First-principles data

## orthorhombic Cr₃VB₂ (space group Fmm2, no. 42)
PBEsol results
remark: doubtful: the cell and its end members may not have kept one structure
energy of mixing from Cr2B and V2B in the I4/mcm structure: -2.859 meV/atom